Relaxed structures from a DFT study of these cases:
- an O vacancy near the interface of amorphous Al2O3 on amorphous InGaZn4O7
- an O vacancy with added H near the interface of amorphous Al2O3 on amorphous InGaZn4O7

They can include metastable forms and reference structures, such as a clean host or a free molecule. Learned potentials proposed many of the starting structures, and made any amorphous part.

A periodic cell (Al52Ga11HIn11O154Zn44, charge +1), relaxed in r2SCAN:
273
Lattice="11 0 0 0 11 0 0 0 25.5228" pbc="T T T"
Zn 3.692 4.455 0.045
Al 3.641 1.318 0.071
Zn 0.528 1.38 0.21
O 5.688 3.939 0.189
O 8.588 7.702 0.173
O 8.944 4.265 0.375
Zn 5.078 8.711 0.372
Al 10.675 4.541 0.516
Zn 2.269 7.085 0.519
Zn 10.529 7.903 0.502
Ga 6.676 0.468 0.609
In 7.508 5.803 0.564
O 7.029 9.695 0.608
O 3.197 8.952 0.795
O 5.948 7.229 1.304
Zn 8.643 2.54 1.447
O 3.104 5.652 1.396
O 3.924 1.84 1.727
O 10.473 1.535 1.807
O 0.942 7.559 2.084
O 6.859 1.446 2.16
O 0.212 4.364 2.169
In 7.739 8.316 2.156
In 5.585 3.129 2.377
Zn 4.565 6.511 2.421
O 8.255 6.281 2.541
Zn 1.538 5.643 2.643
Zn 2.433 8.914 2.699
Zn 10.716 10.845 2.763
O 9.598 9.212 2.92
O 1.681 10.664 3.015
Ga 3.056 0.922 3.123
Zn 0.347 2.712 3.244
O 4.888 4.854 3.369
In 8.673 4.457 3.627
Zn 10.629 7.653 3.621
O 3.846 7.89 3.635
O 7.009 9.571 3.624
O 4.452 10.932 3.789
Zn 6.363 0.59 3.868
O 2.195 2.388 3.887
O 5.367 2.456 4.491
O 2.022 5.471 4.517
Zn 5.315 8.955 4.459
Ga 8.686 9.978 4.589
O 10.296 0.117 4.742
O 10.26 3.278 4.82
In 3.414 3.802 4.817
Zn 5.771 5.743 4.887
O 9.936 6.278 4.934
O 1.011 8.36 4.885
Zn 2.691 7.28 5.129
O 7.702 0.41 5.347
Zn 1.025 10.318 5.277
O 7.57 4.976 5.408
O 6.42 7.398 5.544
Zn 4.373 0.577 5.671
In 0.361 4.833 5.721
O 8.977 8.627 5.798
Zn 9.47 1.586 5.883
Ga 8.2 6.827 5.877
O 2.51 0.269 6.147
In 6.458 3.231 6.25
O 4.685 4.683 6.155
O 5.085 9.773 6.211
In 10.789 7.951 6.639
O 1.887 3.595 6.655
O 3.342 7.727 6.87
Zn 6.692 10.799 6.921
Zn 1.56 1.666 6.978
O 5.451 1.443 7.086
O 8.213 2.408 7.166
Zn 5.444 8.155 7.245
O 0.62 6.158 7.411
O 0.835 9.545 7.401
Zn 2.938 9.625 7.354
O 10.756 1.484 7.565
O 8.819 6.886 7.719
Zn 4.72 5.118 8.039
Zn 2.389 6.799 8.23
O 6.262 4.004 8.282
O 6.795 9.584 8.417
Zn 9.727 2.855 8.514
Ga 2.007 3.84 8.516
O 5.658 6.753 8.541
Zn 4.259 1.185 8.585
Zn 0.096 10.852 8.615
Zn 7.021 2.296 8.804
Zn 7.337 5.607 8.847
O 2.604 2.133 8.91
Zn 10.278 5.717 8.929
O 3.894 10.299 8.925
In 8.396 8.487 9.149
O 3.136 5.128 9.155
O 8.829 4.46 9.328
O 0.428 4.009 9.407
O 9.567 10.131 9.675
O 2.371 7.731 9.859
O 5.707 1.373 9.955
O 8.608 2.03 10.072
Zn 5.724 10.216 10.057
O 10.451 7.151 10.234
O 1.192 10.969 10.242
O 7.561 7.065 10.423
Zn 5.563 7.287 10.395
In 2.87 9.611 10.671
Ga 8.598 0.355 10.802
In 2.158 1.702 10.975
Ga 8.45 3.676 11.085
Ga 1.086 7.267 11.054
Zn 3.477 5.123 11.205
O 4.784 8.841 11.244
O 6.629 3.897 11.343
O 7.22 10.324 11.312
Ga 5.432 2.474 11.382
Zn 0.428 4.392 11.363
Zn 10.825 9.99 11.388
O 3.737 3.205 11.6
Zn 9.007 6.942 11.725
O 3.479 0.316 11.815
O 9.627 4.939 11.825
O 4.948 6.142 11.935
O 1.707 5.774 12.053
O 1.207 8.811 12.053
O 9.788 0.394 12.198
O 0.73 2.651 12.156
Zn 6.487 5.308 12.74
O 9.408 8.62 12.673
O 8.462 2.639 12.869
Zn 4.723 7.84 12.962
Zn 7.759 9.575 12.996
O 5.636 1.604 13.114
Ga 10.184 1.967 13.116
Al 4.11 0.541 13.412
O 8.009 6.215 13.602
Zn 0.028 8.602 13.692
Zn 9.687 5.287 13.769
Zn 4.254 3.295 13.937
O 3.01 7.53 13.887
Al 1.994 6.079 14.004
Ga 7.091 2.429 14.068
Zn 1.553 2.684 14.145
O 6.328 8.309 14.09
O 0.232 6.677 14.242
O 3.183 1.672 14.295
O 6.139 4.068 14.293
O 2.671 4.432 14.255
O 4.213 9.984 14.319
O 0.18 1.26 14.447
O 10.543 3.727 14.358
O 7.209 10.62 14.581
Al 7.572 7.312 14.933
Al 2.854 8.924 14.939
O 1.237 9.637 14.867
Al 5.778 9.756 15.206
Al 0.361 0.012 15.585
O 7.771 1.886 15.719
Al 8.131 0.185 15.934
O 9.007 7.824 15.866
Al 5.846 4.755 16.004
O 4.33 5.704 16.008
O 1.831 6.032 16.041
O 9.706 10.414 15.957
O 4.53 3.259 16.119
Al 10.713 3.756 16.076
Al 2.946 4.421 16.148
Al 0.182 6.702 16.061
O 6.849 6.345 16.211
O 1.441 3.277 16.326
O 5.275 0.169 16.526
O 10.054 5.408 16.518
O 3.167 8.416 16.597
O 6.325 8.917 16.672
O 7.334 4.135 16.943
Al 4.755 1.788 17.046
Al 9.709 8.965 16.979
O 0.843 0.557 17.115
O 0.303 8.183 17.086
O 9.799 2.831 17.203
Al 8.429 5.452 17.364
Al 3.441 6.514 17.366
Al 7.885 2.513 17.47
Al 1.531 2.029 17.604
O 7.717 0.054 17.695
Al 6.362 7.498 17.757
Al 1.896 8.658 17.823
O 3.057 4.718 17.95
Al 6.05 10.273 17.932
O 3.223 1.572 17.957
O 6.102 2.314 18.145
O 4.967 6.614 18.413
O 7.755 6.674 18.492
O 2.376 7.202 18.641
O 9.475 9.471 18.681
O 2.195 10.037 18.841
Al 10.088 3.121 19.006
O 9.136 4.639 18.988
O 8.709 1.95 19.106
O 0.958 2.936 19.053
O 5.982 8.857 19.06
Al 8.914 0.175 19.209
Al 3.308 0.348 19.233
O 5.064 0.142 19.302
Al 2.553 4.244 19.53
Al 5.71 3.101 19.645
O 6.411 4.704 19.943
Al 8.137 5.713 19.981
Al 5.165 5.95 20.031
O 3.934 3.096 20.121
O 1.107 5.313 20.103
Al 9.973 8.556 20.101
O 10.689 0.324 20.242
O 0.705 8.432 20.192
Al 1.988 7.013 20.353
Al 1.177 10.167 20.419
O 9.265 7.057 20.467
Al 5.045 8.653 20.549
O 3.562 5.566 20.633
O 7.764 10.83 20.555
Al 6.099 0.34 20.8
O 2.466 0.419 20.794
O 3.317 8.333 20.988
O 5.952 2.073 21.085
O 10.244 3.115 21.111
O 5.861 7.155 21.155
Al 0.61 4.305 21.401
O 5.321 9.993 21.648
Al 10.769 1.361 21.706
O 9.566 9.278 21.663
Al 4.355 2.601 21.831
O 8.347 5.393 21.789
O 2.179 3.77 22.035
O 1.845 6.643 22.168
Al 9.029 7.103 22.219
Al 8.383 10.476 22.229
Al 8.987 3.913 22.32
O 0.931 10.138 22.37
Al 3.31 5.342 22.505
Al 2.385 0.314 22.587
O 9.26 1.141 22.58
O 3.997 1.151 22.777
O 4.756 4.053 22.817
Al 3.02 8.066 22.769
O 1.118 1.663 22.895
O 6.852 0.308 23.025
O 10.621 4.636 22.978
O 7.689 7.864 23.004
Al 6.002 7.207 23.053
O 4.242 6.809 23.15
O 10.48 7.441 23.198
O 7.634 3.256 23.291
Al 10.581 9.289 23.332
Al 5.115 10.555 23.395
O 3.274 9.831 23.475
Al 7.939 1.548 23.686
Al 1.816 3.226 23.785
H 10.827 4.027 23.804
Al 0.909 6.443 23.756
O 8.94 9.941 23.905
Al 6.147 4.177 23.958
O 2.277 5.072 24.069
O 6.59 5.843 24.111
O 5.797 8.854 24.065
O 2.002 7.842 24.284
Al 7.715 8.852 24.578
O 3.144 2.771 24.814
O 0.37 3.253 24.933
O 0.291 9.484 25.047
Al 2.105 9.6 25.005
O 5.075 0.38 25.12
O 2.143 0.384 25.366
O 8.037 1.454 25.386
O 0.218 6.094 25.396

A periodic cell (Al52Ga11HIn11O154Zn44, charge +1), relaxed in r2SCAN:
273
Lattice="11 0 0 0 11 0 0 0 25.5228" pbc="T T T"
Zn 3.692 4.432 0.002
O 5.702 3.95 0.168
O 8.598 7.705 0.193
O 8.912 4.261 0.37
Zn 2.22 6.958 0.377
Zn 5.106 8.672 0.359
Al 10.623 4.587 0.505
Zn 10.532 7.872 0.505
Zn 0.577 0.325 0.649
Ga 6.69 0.469 0.563
In 7.492 5.811 0.583
O 7.06 9.698 0.616
O 3.221 8.831 0.742
O 5.952 7.213 1.349
Zn 8.644 2.494 1.428
O 3.075 5.619 1.374
O 3.905 1.843 1.628
O 10.448 1.426 1.806
O 6.835 1.431 2.131
O 0.884 7.552 2.084
O 0.152 4.389 2.162
In 7.723 8.318 2.174
In 5.551 3.115 2.321
Zn 4.503 6.507 2.402
O 1.609 10.721 2.523
Zn 1.511 5.651 2.622
O 8.302 6.285 2.556
Zn 2.374 8.902 2.599
Ga 2.999 0.924 2.984
O 9.524 9.225 3.031
Zn 10.649 10.863 3.012
Zn 0.32 2.709 3.163
O 4.855 4.836 3.335
In 8.63 4.404 3.585
Zn 10.589 7.641 3.624
O 3.758 7.891 3.602
O 6.915 9.547 3.636
O 4.327 10.915 3.747
Zn 6.285 0.568 3.825
O 2.154 2.351 3.828
O 5.329 2.429 4.439
Zn 5.222 8.93 4.44
O 1.987 5.453 4.5
Ga 8.57 9.936 4.657
O 10.232 3.256 4.779
In 3.379 3.77 4.777
O 10.249 0.075 4.894
Zn 5.737 5.705 4.856
O 0.957 8.389 4.891
O 9.931 6.31 5.011
Zn 2.623 7.287 5.111
O 7.623 0.413 5.33
O 7.544 4.945 5.374
O 6.369 7.36 5.534
Zn 4.286 0.57 5.617
Zn 0.882 10.255 5.578
In 0.336 4.794 5.709
Zn 9.436 1.601 5.912
Ga 8.146 6.787 5.886
O 8.88 8.616 5.88
O 4.654 4.641 6.127
O 2.453 0.226 6.191
In 6.416 3.196 6.233
O 5.011 9.757 6.193
O 1.863 3.567 6.641
In 10.716 7.86 6.644
O 3.311 7.699 6.851
Zn 6.61 10.809 6.914
O 5.366 1.435 7.032
Zn 1.556 1.652 7.047
O 8.178 2.398 7.172
Zn 5.435 8.132 7.224
O 0.604 6.1 7.423
Zn 3.004 9.598 7.354
O 0.766 9.45 7.465
O 10.733 1.454 7.591
O 8.778 6.838 7.731
Zn 4.696 5.119 8.005
Zn 2.353 6.799 8.229
O 6.238 4.003 8.258
O 6.749 9.578 8.396
Zn 9.729 2.832 8.548
Ga 1.989 3.849 8.506
O 5.638 6.744 8.534
Zn 4.249 1.197 8.589
Zn 0.065 10.818 8.647
Zn 7.028 2.333 8.829
O 2.581 2.132 8.897
Zn 7.317 5.591 8.856
O 3.882 10.31 8.939
Zn 10.262 5.688 8.954
O 3.123 5.128 9.14
In 8.356 8.483 9.12
O 8.807 4.437 9.338
O 0.416 3.984 9.418
O 9.527 10.112 9.688
O 5.704 1.387 9.941
O 2.374 7.725 9.859
O 8.601 2.023 10.09
Zn 5.704 10.217 10.063
O 10.453 7.136 10.233
O 1.172 10.962 10.256
O 7.548 7.066 10.417
Zn 5.543 7.279 10.39
In 2.855 9.608 10.682
Ga 8.578 0.348 10.817
In 2.147 1.701 10.971
Ga 8.448 3.672 11.109
Ga 1.087 7.259 11.053
Zn 3.476 5.121 11.204
O 4.772 8.835 11.242
O 6.625 3.901 11.344
O 7.189 10.334 11.326
Ga 5.418 2.484 11.377
Zn 0.428 4.395 11.377
Zn 10.798 9.969 11.403
O 3.718 3.201 11.552
Zn 9 6.949 11.717
O 3.483 0.32 11.804
O 9.625 4.947 11.83
O 4.949 6.139 11.938
O 1.202 8.804 12.049
O 1.712 5.772 12.055
O 9.775 0.391 12.205
O 0.722 2.65 12.153
Zn 6.49 5.315 12.749
O 9.411 8.629 12.662
O 8.469 2.648 12.878
Zn 4.74 7.844 12.967
Zn 7.755 9.578 13.003
O 5.633 1.626 13.113
Ga 10.187 1.964 13.115
Al 4.112 0.554 13.403
O 8.017 6.232 13.604
Zn 0.027 8.599 13.698
Zn 9.697 5.305 13.778
O 3.022 7.543 13.881
Zn 4.278 3.291 13.99
Al 2.014 6.087 14.015
Ga 7.099 2.433 14.079
Zn 1.554 2.709 14.145
O 6.342 8.326 14.094
O 3.177 1.682 14.278
O 6.161 4.079 14.304
O 2.693 4.439 14.258
O 0.249 6.687 14.253
O 4.229 10.004 14.312
O 0.185 1.279 14.448
O 10.565 3.751 14.367
O 7.217 10.646 14.58
O 1.246 9.653 14.841
Al 7.589 7.33 14.942
Al 2.865 8.945 14.924
Al 5.788 9.779 15.215
Al 0.375 0.022 15.573
O 7.786 1.903 15.726
Al 8.143 0.201 15.938
O 9.031 7.845 15.861
Al 5.876 4.774 16.018
O 4.353 5.711 16.003
O 1.859 6.045 16.042
O 9.72 10.432 15.95
O 4.552 3.26 16.127
Al 10.733 3.775 16.087
Al 0.212 6.72 16.075
Al 2.965 4.428 16.159
O 6.867 6.366 16.22
O 1.46 3.285 16.334
O 5.295 0.187 16.536
O 10.082 5.43 16.538
O 3.194 8.459 16.579
O 6.362 8.94 16.671
O 7.36 4.153 16.954
Al 9.735 8.986 16.976
O 0.877 0.552 17.1
Al 4.778 1.802 17.078
O 0.335 8.215 17.079
O 9.812 2.854 17.21
Al 8.463 5.459 17.398
Al 3.47 6.528 17.361
Al 7.91 2.527 17.483
Al 1.547 2.027 17.61
O 7.742 0.079 17.703
Al 6.394 7.517 17.759
Al 1.934 8.711 17.814
Al 6.076 10.293 17.94
O 3.242 1.587 17.977
O 3.095 4.728 17.952
O 6.132 2.332 18.165
O 4.996 6.631 18.407
O 7.779 6.689 18.509
O 2.406 7.24 18.61
O 9.508 9.494 18.679
O 2.227 10.074 18.862
Al 10.113 3.146 19.022
O 9.158 4.659 19.006
O 8.745 1.965 19.121
O 0.965 2.922 19.056
O 6.011 8.873 19.055
Al 8.946 0.192 19.218
O 5.094 0.163 19.314
Al 3.337 0.383 19.277
Al 2.603 4.248 19.538
Al 5.748 3.105 19.679
O 6.442 4.713 19.95
O 1.163 5.335 20.021
Al 8.162 5.731 20.011
Al 5.201 5.961 20.024
O 3.966 3.081 20.13
Al 10.014 8.575 20.092
O 0.744 8.462 20.199
O 10.723 0.344 20.27
Al 2.017 7.023 20.312
O 9.334 7.063 20.458
Al 5.07 8.662 20.538
Al 1.212 10.193 20.45
O 3.608 5.561 20.622
O 7.801 10.838 20.559
Al 6.139 0.348 20.814
O 2.5 0.423 20.848
O 3.348 8.322 20.95
O 5.973 2.075 21.121
O 10.275 3.192 21.159
O 5.888 7.168 21.15
Al 0.644 4.424 21.381
O 5.365 9.991 21.641
Al 10.763 1.458 21.681
O 9.592 9.28 21.664
O 8.32 5.48 21.829
Al 4.36 2.6 21.855
O 2.213 3.801 22
O 1.858 6.634 22.117
Al 9.055 7.18 22.206
Al 8.422 10.489 22.241
Al 9.154 4.119 22.439
O 0.979 10.123 22.435
Al 3.329 5.337 22.495
O 9.292 1.129 22.58
Al 2.377 0.341 22.661
Al 3.014 8.035 22.716
O 4.013 1.148 22.817
O 4.796 4.061 22.82
O 1.097 1.71 22.878
O 10.763 4.906 22.858
O 6.887 0.317 23.019
Al 6.021 7.228 23.043
O 7.7 7.919 22.991
O 4.254 6.81 23.143
O 7.743 3.337 23.301
O 10.461 7.519 23.255
Al 10.614 9.324 23.349
O 3.355 9.758 23.421
Al 5.142 10.533 23.379
Al 7.958 1.605 23.633
Al 0.802 6.345 23.645
Al 1.738 3.272 23.738
Al 6.204 4.21 23.934
O 8.993 9.951 23.934
O 2.271 5.087 24.066
O 6.604 5.884 24.129
O 5.831 8.854 24.08
O 1.934 7.835 24.205
Al 7.745 8.862 24.58
O 3.097 2.792 24.743
H 10.786 2.495 24.907
Al 2.23 9.505 24.911
O 0.353 3.269 24.986
O 5.104 0.378 25.09
O 2.248 0.299 25.161
O 0.356 9.556 25.163
O 8.042 1.473 25.343
O 0.229 6.1 25.385
Al 3.651 1.337 25.468

A periodic cell (Al52Ga11In11O154Zn44, charge +2), relaxed in r2SCAN:
272
Lattice="11 0 0 0 11 0 0 0 25.5228" pbc="T T T"
Al 3.626 1.303 0.029
Zn 0.544 1.317 0.17
Zn 4.013 4.203 0.31
O 8.538 7.582 0.251
Zn 10.574 7.782 0.417
Zn 5.041 8.701 0.407
Ga 6.689 0.458 0.459
Al 10.637 4.46 0.5
O 8.895 4.155 0.624
In 7.311 5.618 0.607
O 7.048 9.685 0.623
O 3.181 8.879 0.734
O 5.818 4.134 0.922
Zn 8.696 2.315 1.179
O 3.11 5.594 1.364
O 5.897 7.253 1.378
O 3.884 1.895 1.668
O 10.457 1.479 1.823
O 6.985 1.401 2.033
O 0.837 7.59 2.104
O 0.127 4.456 2.206
In 7.722 8.244 2.153
Zn 1.493 5.749 2.523
Zn 4.543 6.417 2.451
Zn 2.403 8.834 2.509
In 5.629 3.03 2.655
O 7.981 6.13 2.667
Zn 10.794 10.819 2.765
O 9.57 9.223 2.979
Ga 3.044 1.142 3.133
O 1.876 10.679 3.129
Zn 0.254 2.8 3.192
O 4.731 4.806 3.593
O 3.842 7.932 3.621
O 6.983 9.57 3.613
Zn 10.661 7.679 3.655
Zn 6.646 0.588 3.78
O 2.071 2.514 3.912
O 4.73 1.288 4.022
In 8.636 4.687 3.974
O 7.115 3.131 4.166
O 1.893 5.631 4.51
Zn 5.407 8.787 4.466
Ga 8.755 9.979 4.579
O 10.361 0.155 4.725
O 10.16 3.393 4.805
In 3.183 3.994 4.876
Zn 5.742 5.675 5.046
O 9.883 6.379 4.979
O 0.955 8.423 4.973
Zn 2.659 7.418 5.11
Zn 1.111 10.369 5.18
O 7.792 0.402 5.355
O 6.307 7.411 5.623
Zn 4.383 0.597 5.78
In 0.285 4.957 5.756
O 7.605 5.198 5.789
Zn 9.507 1.596 5.88
O 8.916 8.72 5.896
Ga 8.109 6.997 6.084
O 5.109 9.831 6.067
O 2.523 0.302 6.151
O 4.707 4.399 6.211
In 6.653 3.256 6.289
O 1.8 3.693 6.655
In 10.743 8.04 6.727
O 3.333 7.783 6.888
Zn 6.743 10.765 6.875
Zn 1.607 1.725 6.968
O 5.575 1.479 7.068
O 8.311 2.379 7.244
Zn 5.364 8.226 7.301
Zn 2.84 9.661 7.384
O 10.811 1.556 7.545
O 0.574 6.226 7.486
O 0.846 9.574 7.487
O 8.862 7.045 7.856
Zn 4.749 5.03 8.066
O 6.31 3.975 8.348
Zn 2.379 6.846 8.254
O 6.745 9.543 8.371
Zn 9.785 2.914 8.543
Ga 1.996 3.895 8.522
O 5.634 6.724 8.53
Zn 4.322 1.245 8.56
Zn 0.086 10.937 8.578
Zn 7.07 2.267 8.834
O 2.654 2.192 8.859
Zn 7.32 5.605 8.923
O 3.904 10.342 8.87
Zn 10.239 5.807 9.023
O 3.137 5.182 9.142
In 8.335 8.556 9.326
O 0.431 4.038 9.427
O 8.84 4.489 9.366
O 9.618 10.178 9.66
O 2.226 7.792 9.882
O 5.751 1.319 9.969
Zn 5.696 10.202 10.018
O 8.667 2.028 10.102
O 1.247 0.046 10.191
Zn 5.517 7.237 10.393
O 10.313 7.186 10.432
O 7.504 7.044 10.495
In 2.877 9.63 10.618
Ga 8.611 0.347 10.776
In 2.206 1.756 10.969
Ga 8.457 3.654 11.117
Ga 1.003 7.294 11.131
Zn 3.45 5.123 11.211
O 4.757 8.827 11.196
O 7.321 10.132 11.153
O 6.631 3.855 11.321
Zn 10.954 10.19 11.348
Ga 5.445 2.436 11.391
Zn 0.439 4.35 11.39
O 3.751 3.198 11.528
O 3.487 0.298 11.773
O 9.65 4.861 11.865
O 4.921 6.122 11.947
Zn 8.884 6.882 11.866
O 1.687 5.773 12.035
O 0.667 2.575 12.139
O 1.027 8.843 12.12
O 9.672 0.242 12.284
Zn 6.412 5.21 12.746
O 8.433 2.543 12.882
Zn 4.726 7.84 12.961
Zn 7.676 9.747 12.994
O 5.634 1.536 13.094
Ga 10.143 1.89 13.147
Al 4.084 0.513 13.389
O 8.985 8.35 13.369
O 7.971 6.029 13.571
Zn 10.876 8.582 13.727
Zn 9.701 5.171 13.795
O 2.982 7.53 13.821
Zn 4.256 3.245 13.969
Al 1.999 6.058 13.986
O 6.301 8.401 14.027
Ga 7.1 2.308 14.133
O 3.136 1.662 14.207
Zn 1.491 2.646 14.184
O 2.658 4.396 14.199
O 0.213 6.63 14.232
O 6.148 3.962 14.283
O 4.173 9.988 14.323
O 0.176 1.14 14.402
O 10.499 3.62 14.466
Al 7.719 7.45 14.64
O 7.154 10.74 14.606
Al 2.822 8.9 14.907
O 1.19 9.568 14.862
Al 5.743 9.784 15.226
Al 0.3 10.922 15.579
O 7.892 1.9 15.804
Al 5.89 4.787 15.935
O 4.346 5.673 15.918
O 9.642 10.279 15.93
Al 8.105 0.165 16.02
O 1.873 6.008 15.983
O 6.826 6.432 15.964
O 4.53 3.216 16.079
Al 2.978 4.379 16.09
Al 0.251 6.683 16.055
O 8.951 7.601 16.052
Al 10.735 3.781 16.185
O 1.46 3.232 16.298
O 5.301 0.174 16.535
O 10.113 5.432 16.56
O 3.173 8.381 16.552
O 6.299 8.921 16.666
Al 8.346 5.877 16.841
O 7.452 4.289 16.879
Al 9.693 8.88 17.021
O 0.753 0.534 17.089
Al 4.803 1.789 17.059
O 0.323 8.167 17.059
Al 3.461 6.484 17.296
O 9.834 3.028 17.431
Al 1.564 1.949 17.549
Al 7.98 2.668 17.503
Al 6.347 7.513 17.741
O 7.711 10.922 17.735
Al 1.923 8.627 17.802
O 3.247 1.5 17.896
O 3.092 4.702 17.857
Al 6.039 10.254 17.97
O 6.168 2.397 18.095
O 4.994 6.551 18.333
O 7.783 6.578 18.39
O 2.388 7.152 18.584
O 9.432 9.338 18.695
O 2.216 10.021 18.796
O 1.085 2.837 19.011
O 8.728 1.836 19.081
O 5.927 8.802 19.055
Al 8.899 0.073 19.237
Al 3.32 0.341 19.243
Al 10.183 2.92 19.237
O 5.079 0.151 19.32
Al 2.55 4.138 19.378
Al 5.706 3.082 19.629
O 6.388 4.711 19.92
Al 8.062 5.665 19.937
O 3.927 3.069 20.013
O 9.18 4.296 19.961
O 1.193 5.158 20.042
Al 5.13 5.954 19.992
Al 9.967 8.442 20.101
O 10.656 0.184 20.175
O 0.702 8.367 20.157
Al 2.018 6.899 20.299
Al 1.154 10.113 20.332
O 9.218 6.943 20.467
O 7.717 10.728 20.547
O 3.547 5.585 20.588
Al 4.994 8.64 20.557
O 2.411 0.383 20.782
Al 6.1 0.346 20.891
O 3.265 8.325 20.947
O 5.913 2.091 21.07
O 10.604 2.786 21.156
O 5.792 7.137 21.173
Al 0.818 4.124 21.379
O 9.461 9.113 21.658
O 5.259 9.963 21.65
Al 10.882 1.074 21.814
Al 4.248 2.671 21.804
Al 9.244 4.061 21.801
O 8.021 5.487 21.919
O 2.412 3.641 22.087
O 1.806 6.617 22.093
Al 8.913 7.194 22.206
Al 8.327 10.363 22.228
O 0.757 10.261 22.335
O 9.296 0.903 22.525
O 4.95 4.188 22.532
Al 3.35 5.337 22.478
Al 2.394 0.319 22.587
O 10.733 4.833 22.59
O 4.008 1.147 22.731
Al 2.892 8.047 22.713
O 7.934 3.267 22.848
O 6.807 0.326 22.898
Al 6.691 4.58 22.865
O 1.188 1.622 23.044
Al 5.885 7.274 23.126
O 7.571 7.878 23.055
O 4.147 6.849 23.185
O 10.355 7.452 23.233
Al 7.963 1.61 23.416
Al 10.524 9.275 23.386
O 3.172 9.827 23.43
Al 5.061 10.557 23.372
Al 0.653 6.236 23.517
Al 1.796 3.244 23.89
O 8.88 9.859 23.928
O 2.219 5.084 24.005
O 6.46 5.784 24.116
O 5.715 8.881 24.107
O 1.855 7.841 24.196
Al 7.693 8.784 24.647
O 3.281 2.818 24.766
Al 2.066 9.527 25.008
O 5.049 0.357 25.09
O 7.937 1.486 25.125
O 0.464 3.163 25.115
O 0.243 9.502 25.081
O 0.151 5.986 25.297
O 2.164 0.324 25.438
Zn 2.438 6.567 25.453
